First-principles data

Task: estimate the LAK result for CsLiTeBr5Cl [P1].
Answer: mean electron mass 1.59 m_e

Q: What does DFT (LDA) give for MgBe3Se4 [P-43m]?
A: The mean electron mass is 0.40 m_e.